First-principles data

Within PBEsol, VScB4 (Immm) (using the ScTaB4 cell parameters) is found to have a computed energy band gap of 0.00 eV. Within r2SCAN, Li3Cl2At (Imm2) (-2.4% (001) biaxial strain) (remark: without LO-TO splitting) is found to have a highest-frequency Γ mode without LO–TO splitting of 387 cm⁻¹.